Relaxed structures from a DFT study of Mg on B's site next to O on N's site in BN (F-43m)

They can include metastable forms and reference structures, such as a clean host or a free molecule. Learned potentials proposed many of the starting structures, and made any amorphous part.

A periodic cell (B127MgN127O), relaxed in HSE06:
256
Lattice="-7.1926 7.1926 7.1926 7.1926 -7.1926 7.1926 7.1926 7.1926 -7.1926" pbc="T T T"
B 7.224 5.367 -5.367
B 5.367 7.224 -5.367
N 4.498 4.498 -4.498
N 8.098 4.459 -4.46
N 6.296 6.296 -4.492
N 4.459 8.098 -4.46
B 3.603 3.603 -3.603
B 7.198 3.582 -3.583
B 10.792 3.591 -3.592
B 5.398 5.398 -3.599
B 8.999 5.383 -3.582
B 3.582 7.198 -3.583
B 7.19 7.19 -3.595
B 5.383 8.999 -3.582
B 3.591 10.792 -3.591
N 4.503 2.702 -2.702
N 8.093 2.686 -2.686
N 2.702 4.503 -2.702
N 6.295 4.494 -2.694
N 4.494 6.295 -2.694
N 8.093 6.29 -2.693
N 2.686 8.093 -2.686
N 6.29 8.093 -2.693
B 3.619 1.807 -1.807
B 7.196 1.794 -1.794
B 10.789 1.792 -1.793
B 1.807 3.619 -1.807
B 5.402 3.601 -1.799
B 8.992 3.591 -1.793
B 3.601 5.402 -1.799
B 7.194 5.394 -1.798
B 1.794 7.196 -1.794
B 5.394 7.194 -1.797
B 3.591 8.992 -1.793
B 1.792 10.789 -1.792
O 1.057 1.057 -1.058
N 4.5 0.902 -0.902
N 8.091 0.896 -0.896
N 11.684 0.895 -0.895
N 2.726 2.726 -0.904
N 6.295 2.697 -0.898
N 9.888 2.697 -0.896
N 0.902 4.5 -0.902
N 4.504 4.504 -0.899
N 8.092 4.495 -0.897
N 2.697 6.295 -0.898
N 6.295 6.295 -0.898
N 0.896 8.091 -0.896
N 4.495 8.092 -0.897
N 2.697 9.888 -0.896
N 0.895 11.684 -0.895
Mg 0.014 0.014 -0.014
B 3.602 0.002 -0.003
B 7.194 0 0
B 10.788 -0.003 0.002
B 5.399 1.8 0
B 8.991 1.797 0.003
B 12.552 1.82 0.04
B 1.867 1.867 0.01
B 0.002 3.602 -0.003
B 3.616 3.616 0
B 7.194 3.597 0.001
B 10.774 3.608 0.005
B 1.8 5.399 0
B 5.4 5.4 0.001
B 0 7.194 0
B 3.597 7.194 0.001
B 1.797 8.991 0.003
B -0.003 10.788 0.002
B 3.608 10.774 0.005
B 1.82 12.552 0.04
N 4.494 -0.899 0.899
N 8.091 -0.898 0.898
N 11.684 -0.897 0.897
N 2.692 0.899 0.886
N 6.293 0.897 0.897
N 9.886 0.901 0.903
N 0.899 2.692 0.886
N 4.498 2.698 0.897
N 8.091 2.698 0.9
N -0.899 4.494 0.899
N 2.698 4.498 0.897
N 6.295 4.497 0.9
N 0.897 6.293 0.897
N 4.497 6.295 0.9
N -0.898 8.091 0.898
N 2.698 8.091 0.9
N 0.901 9.886 0.903
N -0.897 11.684 0.897
N 1.045 -1.042 1.041
N -1.042 1.045 1.041
B 3.607 -1.808 1.808
B 7.192 -1.793 1.793
B 10.791 -1.794 1.794
B 1.82 -0.04 1.833
B 5.394 0 1.797
B 8.99 0.001 1.799
B -0.04 1.82 1.833
B 3.598 1.8 1.8
B 7.192 1.795 1.795
B 10.775 1.806 1.809
B -1.808 3.607 1.808
B 1.8 3.598 1.8
B 5.396 3.594 1.796
B 8.987 3.6 1.8
B 0 5.394 1.797
B 3.594 5.396 1.796
B 7.193 5.396 1.799
B -1.793 7.192 1.793
B 1.795 7.192 1.795
B 5.396 7.193 1.799
B 0.001 8.99 1.799
B 3.6 8.987 1.8
B -1.794 10.791 1.794
B 1.806 10.775 1.809
N 4.504 -2.703 2.703
N 8.091 -2.689 2.689
N 2.733 -0.905 2.733
N 6.293 -0.898 2.696
N 9.887 -0.897 2.698
N 0.895 0.895 2.702
N 4.495 0.897 2.695
N 8.09 0.899 2.698
N -0.905 2.733 2.733
N 2.693 2.693 2.693
N 6.293 2.688 2.687
N 9.88 2.704 2.704
N -2.703 4.504 2.703
N 0.897 4.495 2.695
N 4.49 4.49 2.688
N 8.09 4.498 2.698
N -0.898 6.293 2.696
N 2.688 6.293 2.687
N 6.294 6.294 2.698
N -2.689 8.091 2.689
N 0.899 8.09 2.698
N 4.498 8.09 2.698
N -0.897 9.887 2.698
N 2.704 9.88 2.704
B 7.192 -3.577 3.577
B 5.397 -1.797 3.599
B 8.991 -1.791 3.591
B 3.608 -0.006 3.611
B 7.191 0.002 3.596
B 1.792 1.792 3.596
B 5.393 1.794 3.592
B 8.985 1.799 3.602
B -0.005 3.608 3.611
B 3.591 3.591 3.593
B 7.187 3.582 3.584
B -1.797 5.397 3.599
B 1.794 5.393 3.592
B 5.385 5.385 3.586
B -3.577 7.192 3.577
B 0.002 7.191 3.596
B 3.582 7.187 3.584
B -1.791 8.991 3.591
B 1.799 8.985 3.602
N 4.5 -4.499 4.499
N 8.097 -4.467 4.467
N 2.704 -2.704 4.505
N 6.296 -2.695 4.494
N 4.505 -0.9 4.505
N 8.09 -0.898 4.495
N 2.697 0.896 4.497
N 6.293 0.898 4.495
N -2.704 2.704 4.505
N 0.896 2.697 4.497
N 4.488 2.687 4.489
N 8.088 2.695 4.496
N -4.499 4.5 4.499
N -0.9 4.505 4.505
N 2.687 4.488 4.489
N 6.288 4.459 4.459
N -2.695 6.296 4.494
N 0.898 6.293 4.495
N 4.46 6.288 4.459
N -4.467 8.097 4.467
N -0.898 8.09 4.495
N 2.695 8.088 4.496
B 7.183 -5.326 5.326
B -5.326 7.183 5.326
B 5.393 -3.594 5.393
B 3.6 -1.8 5.398
B 7.193 -1.793 5.393
B 1.797 -0.003 5.394
B 5.398 -0.001 5.398
B -0.003 1.797 5.394
B 3.591 1.793 5.393
B 7.19 1.798 5.395
B -1.8 3.6 5.398
B 1.793 3.591 5.393
B 5.383 3.582 5.386
B -3.594 5.393 5.393
B 0 5.398 5.398
B 3.582 5.383 5.386
B 7.153 5.359 5.373
B -1.793 7.193 5.393
B 1.798 7.19 5.395
B 5.359 7.153 5.373
N 6.151 6.151 6.148
N 6.306 -4.501 6.293
N 4.498 -2.698 6.296
N 2.698 -0.9 6.294
N 6.296 -0.899 6.295
N 0.896 0.896 6.294
N 4.495 0.897 6.294
N -0.9 2.698 6.295
N 2.686 2.686 6.293
N 6.29 2.693 6.292
N -2.698 4.498 6.296
N 0.897 4.495 6.294
N 4.46 4.459 6.287
N -4.501 6.306 6.293
N -0.899 6.296 6.295
N 2.693 6.29 6.292
B 1.795 -1.795 7.193
B 5.396 -1.799 7.192
B 0 0 7.192
B 3.597 -0.001 7.191
B -1.795 1.795 7.193
B 1.794 1.794 7.19
B 5.394 1.797 7.191
B -0.001 3.597 7.191
B 3.583 3.582 7.187
B -1.799 5.396 7.193
B 1.798 5.394 7.191
B 5.367 5.367 7.161
N 4.459 -4.459 8.097
N 2.687 -2.687 8.092
N 0.897 -0.897 8.092
N 4.497 -0.9 8.091
N -0.897 0.897 8.092
N 2.697 0.898 8.09
N -2.687 2.687 8.092
N 0.898 2.697 8.09
N 4.494 2.694 8.09
N -4.459 4.459 8.097
N -0.9 4.497 8.091
N 2.694 4.494 8.09
B 3.594 -1.796 8.989
B 1.8 0 8.986
B 0 1.8 8.986
B 3.601 1.798 8.984
B -1.796 3.594 8.99
B 1.798 3.601 8.984
N 2.698 -0.897 9.888
N 0.902 0.902 9.885
N -0.897 2.698 9.888
N 2.702 2.702 9.883
B 1.8 -1.8 10.787
B 0.002 0.002 10.783
B -1.8 1.8 10.787
B 1.807 1.807 10.766
N 0.899 -0.886 11.693
N -0.886 0.899 11.693

A periodic cell (B127MgN127O), relaxed in DD-r2SCAN (22.4% exact exchange):
256
Lattice="-7.1836 7.1836 7.1836 7.1836 -7.1836 7.1836 7.1836 7.1836 -7.1836" pbc="T T T"
B 7.215 5.362 -5.362
B 5.361 7.216 -5.362
N 4.492 4.493 -4.493
N 8.087 4.455 -4.455
N 6.288 6.289 -4.486
N 4.454 8.089 -4.455
B 3.598 3.599 -3.599
B 7.189 3.579 -3.579
B 5.391 5.392 -3.595
B 8.987 5.377 -3.578
B 3.578 7.19 -3.579
B 7.181 7.182 -3.591
B 5.376 8.988 -3.578
N 4.496 2.699 -2.699
N 8.082 2.684 -2.684
N 2.698 4.498 -2.699
N 6.287 4.489 -2.691
N 4.488 6.288 -2.691
N 8.083 6.283 -2.69
N 2.683 8.083 -2.684
N 6.282 8.084 -2.69
B 3.615 1.805 -1.805
B 7.186 1.792 -1.792
B 10.775 1.791 -1.79
B 1.804 3.616 -1.805
B 5.395 3.598 -1.797
B 8.98 3.587 -1.791
B 3.596 5.396 -1.797
B 7.185 5.388 -1.796
B 1.791 7.188 -1.792
B 5.387 7.186 -1.796
B 3.586 8.982 -1.791
B 1.79 10.776 -1.79
O 1.055 1.056 -1.056
N 4.494 0.902 -0.902
N 8.081 0.896 -0.896
N 11.669 0.894 -0.894
N 2.721 2.723 -0.903
N 6.287 2.695 -0.897
N 9.875 2.694 -0.895
N 0.901 4.495 -0.902
N 4.498 4.499 -0.898
N 8.081 4.49 -0.897
N 2.694 6.288 -0.897
N 6.287 6.288 -0.897
N 0.895 8.082 -0.896
N 4.489 8.082 -0.897
N 2.693 9.876 -0.895
N 0.893 11.67 -0.894
Mg 0.016 0.017 -0.017
B 3.597 0.003 -0.003
B 7.184 0.001 0
B 10.774 -0.002 0.002
B 5.392 1.798 -0.001
B 8.979 1.796 0.002
B 12.537 1.817 0.04
B 1.865 1.866 0.01
B 0.002 3.598 -0.003
B 3.611 3.612 0
B 7.185 3.593 0.001
B 10.761 3.604 0.005
B 1.797 5.393 -0.001
B 5.393 5.394 0
B 0 7.185 0
B 3.592 7.186 0.001
B 1.795 8.98 0.002
B -0.003 10.775 0.002
B 3.603 10.762 0.005
B 1.816 12.538 0.04
N 4.488 -0.897 0.897
N 8.08 -0.896 0.896
N 11.669 -0.895 0.895
N 2.688 0.899 0.884
N 6.285 0.897 0.895
N 9.873 0.9 0.901
N 0.898 2.689 0.884
N 4.492 2.696 0.895
N 8.08 2.695 0.899
N -0.898 4.489 0.897
N 2.695 4.493 0.895
N 6.286 4.492 0.899
N 0.896 6.286 0.895
N 4.491 6.288 0.899
N -0.897 8.081 0.896
N 2.694 8.081 0.899
N 0.899 9.874 0.901
N -0.896 11.67 0.895
N 1.041 -1.037 1.038
N -1.039 1.042 1.038
B 3.602 -1.805 1.805
B 7.183 -1.79 1.79
B 10.777 -1.791 1.792
B 1.816 -0.04 1.83
B 5.387 0.001 1.794
B 8.978 0.002 1.796
B -0.041 1.817 1.83
B 3.594 1.798 1.797
B 7.183 1.793 1.793
B 10.761 1.805 1.807
B -1.806 3.603 1.805
B 1.797 3.595 1.797
B 5.389 3.59 1.793
B 8.975 3.596 1.797
B 0 5.388 1.794
B 3.589 5.39 1.793
B 7.183 5.39 1.796
B -1.791 7.184 1.79
B 1.792 7.184 1.793
B 5.389 7.185 1.796
B 0.001 8.98 1.796
B 3.595 8.976 1.797
B -1.792 10.779 1.792
B 1.804 10.762 1.807
N 4.498 -2.699 2.699
N 8.081 -2.685 2.685
N 2.729 -0.903 2.729
N 6.284 -0.896 2.692
N 9.874 -0.895 2.695
N 0.893 0.894 2.698
N 4.489 0.897 2.691
N 8.079 0.899 2.694
N -0.904 2.73 2.729
N 2.69 2.691 2.689
N 6.285 2.685 2.684
N 9.867 2.701 2.701
N -2.7 4.499 2.699
N 0.896 4.49 2.691
N 4.484 4.485 2.685
N 8.079 4.493 2.694
N -0.897 6.285 2.692
N 2.684 6.286 2.684
N 6.286 6.287 2.695
N -2.686 8.082 2.685
N 0.898 8.08 2.694
N 4.492 8.08 2.694
N -0.897 9.875 2.695
N 2.7 9.868 2.701
B 3.595 -3.596 3.596
B 7.183 -3.572 3.572
B 5.39 -1.794 3.594
B 8.98 -1.788 3.586
B 3.603 -0.005 3.605
B 7.182 0.003 3.591
B 1.79 1.791 3.591
B 5.386 1.793 3.587
B 8.973 1.798 3.597
B -3.597 3.596 3.596
B -0.006 3.604 3.605
B 3.587 3.588 3.588
B 7.178 3.579 3.58
B -1.795 5.391 3.594
B 1.792 5.387 3.587
B 5.377 5.379 3.581
B -3.573 7.184 3.572
B 0.001 7.183 3.591
B 3.577 7.179 3.58
B -1.789 8.981 3.586
B 1.797 8.975 3.597
N 4.494 -4.493 4.493
N 8.086 -4.461 4.461
N 2.7 -2.7 4.499
N 6.287 -2.691 4.488
N 4.499 -0.898 4.499
N 8.08 -0.896 4.489
N 2.693 0.895 4.491
N 6.284 0.898 4.489
N -2.701 2.701 4.499
N 0.894 2.694 4.491
N 4.482 2.685 4.483
N 8.078 2.693 4.49
N -4.494 4.495 4.493
N -0.899 4.5 4.499
N 2.683 4.483 4.483
N 6.28 4.455 4.454
N -2.692 6.289 4.488
N 0.897 6.285 4.489
N 4.454 6.281 4.454
N -4.462 8.087 4.461
N -0.897 8.081 4.489
N 2.692 8.079 4.49
B 7.173 -5.318 5.318
B -5.319 7.174 5.318
B 5.385 -3.589 5.386
B 3.595 -1.797 5.391
B 7.184 -1.79 5.386
B 1.795 -0.002 5.387
B 5.39 0 5.391
B -0.003 1.796 5.387
B 3.586 1.791 5.386
B 7.18 1.797 5.388
B -1.798 3.597 5.391
B 1.79 3.587 5.386
B 5.376 3.578 5.379
B -3.59 5.386 5.386
B -0.001 5.391 5.391
B 3.577 5.377 5.379
B 7.142 5.354 5.367
B 5.353 7.144 5.367
B -1.791 7.185 5.386
B 1.796 7.182 5.388
N 6.145 6.146 6.142
N 6.299 -4.494 6.285
N 4.492 -2.694 6.287
N 2.694 -0.898 6.286
N 6.288 -0.897 6.287
N 0.895 0.896 6.286
N 4.489 0.897 6.285
N -0.899 2.695 6.286
N 2.683 2.684 6.284
N 6.282 2.691 6.283
N -2.695 4.493 6.287
N 0.896 4.49 6.285
N 4.454 4.455 6.279
N -4.495 6.3 6.285
N -0.898 6.289 6.287
N 2.69 6.283 6.283
B 1.792 -1.792 7.184
B 5.389 -1.796 7.183
B 0 0.001 7.182
B 3.592 0 7.181
B -1.793 1.793 7.184
B 1.791 1.792 7.18
B 5.387 1.796 7.182
B -0.002 3.593 7.181
B 3.578 3.579 7.177
B -1.797 5.39 7.183
B 1.795 5.388 7.182
B 5.361 5.362 7.152
N 4.454 -4.454 8.087
N 2.684 -2.683 8.082
N 0.896 -0.895 8.081
N 4.491 -0.898 8.08
N -0.896 0.897 8.081
N 2.694 0.897 8.08
N -2.685 2.685 8.082
N 0.896 2.695 8.08
N 4.488 2.692 8.079
N -4.455 4.455 8.087
N -0.899 4.492 8.08
N 2.69 4.489 8.079
B 3.589 -1.793 8.978
B 1.797 0.001 8.974
B 0 1.798 8.974
B 3.596 1.797 8.972
B -1.794 3.59 8.978
B 1.796 3.598 8.972
N 2.695 -0.895 9.875
N 0.901 0.902 9.873
N -0.896 2.696 9.875
N 2.698 2.699 9.87
B 1.797 -1.797 10.773
B 0.002 0.003 10.77
B -1.798 1.798 10.773
B 1.804 1.805 10.752
N 0.898 -0.884 11.678
N -0.885 0.899 11.678

A periodic cell (B127MgN127O), relaxed in r2SCAN:
256
Lattice="-7.2192 7.2192 7.2192 7.2192 -7.2192 7.2192 7.2192 7.2192 -7.2192" pbc="T T T"
B 7.251 5.389 -5.389
B 5.388 7.252 -5.389
N 4.514 4.515 -4.515
N 8.127 4.477 -4.477
N 6.319 6.32 -4.508
N 4.476 8.129 -4.477
B 3.616 3.617 -3.616
B 7.225 3.597 -3.597
B 5.418 5.419 -3.613
B 9.032 5.403 -3.595
B 3.596 7.226 -3.597
B 7.216 7.217 -3.609
B 5.402 9.033 -3.595
N 4.519 2.712 -2.712
N 8.122 2.697 -2.697
N 2.711 4.52 -2.712
N 6.318 4.511 -2.704
N 4.51 6.319 -2.705
N 8.123 6.314 -2.704
N 2.696 8.123 -2.697
N 6.313 8.124 -2.704
B 3.633 1.814 -1.814
B 7.222 1.801 -1.801
B 10.829 1.799 -1.799
B 1.813 3.634 -1.814
B 5.421 3.615 -1.806
B 9.025 3.605 -1.799
B 3.614 5.423 -1.806
B 7.22 5.414 -1.804
B 1.8 7.223 -1.801
B 5.413 7.221 -1.804
B 3.603 9.026 -1.799
B 1.798 10.83 -1.799
O 1.059 1.06 -1.06
N 4.516 0.907 -0.906
N 8.121 0.9 -0.9
N 11.726 0.898 -0.898
N 2.735 2.736 -0.907
N 6.318 2.708 -0.902
N 9.924 2.707 -0.899
N 0.905 4.517 -0.906
N 4.52 4.521 -0.902
N 8.121 4.512 -0.901
N 2.707 6.319 -0.902
N 6.318 6.319 -0.902
N 0.899 8.122 -0.9
N 4.511 8.122 -0.901
N 2.706 9.925 -0.899
N 0.897 11.727 -0.898
Mg 0.015 0.016 -0.016
B 3.615 0.004 -0.003
B 7.22 0.001 0
B 10.827 -0.002 0.002
B 5.419 1.807 -0.001
B 9.024 1.805 0.002
B 12.599 1.825 0.041
B 1.875 1.876 0.012
B 0.003 3.616 -0.003
B 3.629 3.63 0
B 7.221 3.611 0.001
B 10.815 3.622 0.006
B 1.806 5.42 -0.001
B 5.419 5.421 0
B 0 7.221 0
B 3.61 7.222 0.001
B 1.803 9.025 0.002
B -0.003 10.828 0.002
B 3.62 10.816 0.006
B 1.824 12.6 0.041
N 4.51 -0.901 0.901
N 8.12 -0.9 0.9
N 11.727 -0.899 0.899
N 2.702 0.904 0.888
N 6.316 0.902 0.9
N 9.922 0.905 0.906
N 0.903 2.703 0.888
N 4.514 2.709 0.9
N 8.12 2.709 0.903
N -0.902 4.511 0.901
N 2.708 4.515 0.9
N 6.318 4.514 0.903
N 0.901 6.318 0.9
N 4.513 6.319 0.903
N -0.901 8.121 0.9
N 2.708 8.121 0.903
N 0.904 9.923 0.906
N -0.9 11.728 0.899
N 1.047 -1.043 1.043
N -1.044 1.048 1.043
B 3.62 -1.814 1.814
B 7.218 -1.799 1.799
B 10.831 -1.8 1.8
B 1.824 -0.041 1.838
B 5.413 0.001 1.803
B 9.023 0.002 1.805
B -0.042 1.825 1.838
B 3.612 1.807 1.807
B 7.218 1.802 1.801
B 10.814 1.814 1.816
B -1.815 3.621 1.814
B 1.806 3.613 1.807
B 5.415 3.608 1.802
B 9.02 3.614 1.806
B 0 5.415 1.803
B 3.607 5.417 1.802
B 7.219 5.417 1.805
B -1.8 7.219 1.799
B 1.801 7.219 1.801
B 5.415 7.22 1.805
B 0.001 9.024 1.805
B 3.613 9.021 1.806
B -1.801 10.832 1.8
B 1.813 10.815 1.816
N 4.52 -2.712 2.712
N 8.121 -2.698 2.698
N 2.742 -0.907 2.742
N 6.315 -0.9 2.705
N 9.923 -0.9 2.708
N 0.897 0.898 2.711
N 4.511 0.901 2.704
N 8.119 0.903 2.707
N -0.908 2.744 2.742
N 2.703 2.704 2.702
N 6.316 2.699 2.697
N 9.916 2.715 2.714
N -2.713 4.521 2.712
N 0.9 4.512 2.704
N 4.506 4.507 2.698
N 8.119 4.515 2.707
N -0.902 6.316 2.705
N 2.697 6.317 2.697
N 6.317 6.318 2.708
N -2.699 8.122 2.698
N 0.902 8.12 2.707
N 4.514 8.12 2.707
N -0.901 9.924 2.708
N 2.714 9.917 2.714
B 3.613 -3.614 3.614
B 7.219 -3.589 3.589
B 5.416 -1.803 3.611
B 9.024 -1.797 3.604
B 3.62 -0.005 3.623
B 7.218 0.003 3.608
B 1.798 1.799 3.609
B 5.412 1.802 3.605
B 9.018 1.807 3.615
B -3.615 3.614 3.614
B -0.006 3.622 3.623
B 3.604 3.605 3.606
B 7.213 3.597 3.598
B -1.804 5.418 3.611
B 1.8 5.413 3.605
B 5.404 5.405 3.598
B -3.59 7.22 3.589
B 0.001 7.219 3.608
B 3.595 7.214 3.598
B -1.798 9.025 3.604
B 1.806 9.019 3.615
N 4.516 -4.515 4.515
N 8.125 -4.483 4.483
N 2.714 -2.714 4.522
N 6.318 -2.704 4.51
N 4.521 -0.902 4.521
N 8.12 -0.9 4.511
N 2.706 0.9 4.513
N 6.315 0.902 4.511
N -2.715 2.715 4.522
N 0.899 2.707 4.513
N 4.504 2.698 4.505
N 8.118 2.706 4.512
N -4.516 4.517 4.515
N -0.903 4.522 4.521
N 2.697 4.506 4.505
N 6.311 4.477 4.476
N -2.705 6.32 4.51
N 0.901 6.316 4.511
N 4.476 6.312 4.476
N -4.484 8.127 4.483
N -0.901 8.121 4.511
N 2.705 8.119 4.512
B 7.207 -5.343 5.343
B -5.344 7.208 5.343
B 5.412 -3.606 5.412
B 3.613 -1.806 5.418
B 7.219 -1.799 5.412
B 1.803 -0.002 5.414
B 5.417 0 5.417
B -0.003 1.805 5.414
B 3.603 1.8 5.413
B 7.216 1.806 5.415
B -1.807 3.614 5.418
B 1.799 3.605 5.413
B 5.402 3.596 5.406
B -3.607 5.413 5.412
B -0.001 5.418 5.417
B 3.594 5.403 5.406
B 7.177 5.381 5.394
B -1.8 7.22 5.412
B 1.804 7.217 5.415
B 5.38 7.178 5.394
N 6.175 6.176 6.172
N 6.33 -4.516 6.315
N 4.514 -2.707 6.318
N 2.708 -0.903 6.317
N 6.319 -0.902 6.318
N 0.899 0.9 6.317
N 4.511 0.901 6.316
N -0.904 2.709 6.317
N 2.696 2.697 6.315
N 6.313 2.704 6.315
N -2.708 4.515 6.318
N 0.9 4.512 6.316
N 4.476 4.477 6.31
N -4.517 6.331 6.315
N -0.903 6.32 6.318
N 2.703 6.314 6.315
B 1.801 -1.801 7.219
B 5.415 -1.805 7.218
B 0 0.001 7.218
B 3.61 0 7.217
B -1.802 1.802 7.219
B 1.8 1.801 7.215
B 5.413 1.805 7.217
B -0.002 3.611 7.217
B 3.596 3.597 7.213
B -1.806 5.417 7.218
B 1.804 5.414 7.217
B 5.388 5.389 7.186
N 4.476 -4.476 8.127
N 2.697 -2.697 8.122
N 0.901 -0.899 8.121
N 4.513 -0.903 8.12
N -0.9 0.902 8.121
N 2.707 0.902 8.12
N -2.698 2.699 8.122
N 0.901 2.708 8.12
N 4.51 2.705 8.119
N -4.477 4.477 8.127
N -0.904 4.514 8.12
N 2.704 4.511 8.119
B 3.607 -1.802 9.022
B 1.806 0.001 9.018
B 0 1.807 9.018
B 3.614 1.806 9.016
B -1.803 3.608 9.022
B 1.805 3.615 9.016
N 2.708 -0.9 9.923
N 0.905 0.907 9.921
N -0.901 2.709 9.923
N 2.711 2.712 9.919
B 1.806 -1.806 10.826
B 0.003 0.004 10.823
B -1.807 1.807 10.826
B 1.813 1.814 10.805
N 0.903 -0.888 11.736
N -0.889 0.904 11.736
